Computed values

compound & space group & system & functional & remark & result \\
\hline
trigonal TaPt3Se8 & P-3m1 & neutral antisite platinum on the selenium sublattice (Pt_Se) (site 1 of 4), simulation box of 36 atoms & HSE06+D3(BJ) & - & density of states within about 0.4 eV of the Fermi energy 0.168 states/eV per atom \\
triclinic Ta3Mo & P-1 & neutral molybdenum vacancy defect (v_Mo), simulation box of 32 atoms & HSE06 & - & density of states within about 0.4 eV of the Fermi energy 0.872 states/eV per atom \\
trigonal MgYAlGe2 & P3m1 & - & LDA & - & density of states within about 0.4 eV of the Fermi energy 0.179 states/eV per atom \\
orthorhombic Ti8InPbSn2 & Imm2 & - & r2SCAN & - & density of states within about 0.4 eV of the Fermi energy 0.877 states/eV per atom; E_mix (ref. Ti4PbSn and Ti4InSn, both P-6m2) -3.653 meV/atom \\
rhombohedral Ta12Cr & R-3m & - & r2SCAN+SOC & - & density of states within about 0.4 eV of the Fermi energy 0.762 states/eV per atom \\
YPt2Cu & I4/mmm & - & PBEsol & - & density of states within about 0.4 eV of the Fermi energy 0.347 states/eV per atom \\
anti-ThCr2Si2-type Gd2BiO2 & - & - & PBEsol+SOC & - & density of states within about 0.4 eV of the Fermi energy 0.217 states/eV per atom; largest local magnetic moment (spin contribution) 6.718 μ_B; maximum absolute local orbital moment 0.038 μ_B \\
SnTiNb2S8 & - & sheet & GFN1-xTB (tight binding) & - & density of states within about 0.4 eV of the Fermi energy 0.643 states/eV per atom \\
cubic UAgCu4 & F-43m & - & HSE06 & not the ground state; doubtful: the cells may be in different spin or electronic states, so their differences needn't come from the stated change & density of states within about 0.4 eV of the Fermi energy 0.770 states/eV per atom; spin polarization near E_F 52.36 % \\
monoclinic Ta11TiAl3C9 & Cm & pair in the close arrangement & r2SCAN & - & density of states within about 0.4 eV of the Fermi energy 0.275 states/eV per atom \\
La4Al3InO4 & I4mm & - & PBEsol & - & density of states within about 0.4 eV of the Fermi energy 0.449 states/eV per atom; E_mix (ref. LaInO and LaAlO, both P4/nmm) 1.098 meV/atom \\
hcp silver & - & tantalum at a substitutional site (Ta_Ag), substitution level 1/36 & HSE06 & - & density of states within about 0.4 eV of the Fermi energy 0.300 states/eV per atom \\
tetragonal ZrAgIn2 & P4/mmm & zirconium-site hafnium (Hf_Zr), substitution level 1/8 & PBEsol & - & density of states within about 0.4 eV of the Fermi energy 0.391 states/eV per atom \\
rhombohedral Pt4Cu3 & R3 & - & PBEsol & - & density of states within about 0.4 eV of the Fermi energy 0.797 states/eV per atom \\
hexagonal Sc8Te & P-62m & - & MS-B86bl & - & density of states within about 0.4 eV of the Fermi energy 1.023 states/eV per atom \\
hexagonal Nb4AuZnC2 & P-6m2 & neutral antisite niobium on the gold sublattice (Nb_Au), simulation box of 32 atoms & r2SCAN & - & density of states within about 0.4 eV of the Fermi energy 0.539 states/eV per atom \\
Pt2Ni3CuAl6 & Amm2 & Mn substituting for Pt (next to 8 Al, 1 Cu, 1 Ni and 4 Pt), 1 in 4 & LDA & - & density of states within about 0.4 eV of the Fermi energy 0.348 states/eV per atom \\
γ′-Ni3Al & Pm-3m & Cu substituting for Ni, 1 in 24 & PBEsol & - & density of states within about 0.4 eV of the Fermi energy 0.959 states/eV per atom; spin polarization near E_F -20.26 %; cell spin magnetic moment 4.352 μ_B; largest local magnetic moment (spin contribution) 0.241 μ_B \\
Mg10Zn2Sc & P1 & close pair & PBEsol & - & density of states within about 0.4 eV of the Fermi energy 0.423 states/eV per atom; pair interaction energy (negative = attractive) 0.123 eV \\
Sr10Bi4O3 & I4/mmm & neutral Bi-on-Sr antisite (site 2 of 4), 34-atom cell & PBEsol & doubtful & density of states within about 0.4 eV of the Fermi energy 0.296 states/eV per atom \\
tetragonal Ir3InAl2 & P4/mmm & indium-site silver (Ag_In), substitution level 1/4 & r2SCAN & - & density of states within about 0.4 eV of the Fermi energy 0.256 states/eV per atom \\
Fe7Co & P-6m2 & - & r2SCAN & doubtful: the cells may be in different spin or electronic states, so their differences needn't come from the stated change & density of states within about 0.4 eV of the Fermi energy 1.330 states/eV per atom \\
orthorhombic LaPt3Al2 & Cmcm & neutral native lanthanum interstitial (La_i), simulation box of 24 atoms & revTPSS & - & density of states within about 0.4 eV of the Fermi energy 0.450 states/eV per atom \\
tetragonal ZrNiGe & P4/nmm & - & LDA & - & density of states within about 0.4 eV of the Fermi energy 0.616 states/eV per atom \\
orthorhombic TaW2Al & Immm & - & LDA & - & density of states within about 0.4 eV of the Fermi energy 0.918 states/eV per atom \\
tetragonal WRhPt14 & P4/mmm & neutral platinum vacancy defect (v_Pt) (site 2 of 5), simulation box of 32 atoms & HISS & - & density of states within about 0.4 eV of the Fermi energy 0.809 states/eV per atom \\
Hf6CN5 & Cmmm & - & r2SCAN+rVV10+SOC & - & density of states within about 0.4 eV of the Fermi energy 0.251 states/eV per atom \\
orthorhombic GeSi8C3 & Pmm2 & neutral silicon vacancy defect (v_Si) (site 2 of 5), simulation box of 48 atoms & LDA & - & density of states within about 0.4 eV of the Fermi energy 0.176 states/eV per atom \\
hexagonal LaYIn6 & P-6m2 & - & PBEsol & - & density of states within about 0.4 eV of the Fermi energy 0.404 states/eV per atom \\
Mg2ZrPt9 & P4/mmm & Pd substituting for Pt (site 1 of 4), 1 in 18 & HSE06 & - & density of states within about 0.4 eV of the Fermi energy 0.544 states/eV per atom \\
δ-chromium & - & tantalum at a substitutional site (Ta_Cr) (14-fold site), substitution level 1/32 & HSE06 & - & density of states within about 0.4 eV of the Fermi energy 0.418 states/eV per atom \\
tetragonal Sc2Ag3 & I4/mmm & - & r2SCAN & - & density of states within about 0.4 eV of the Fermi energy 0.632 states/eV per atom \\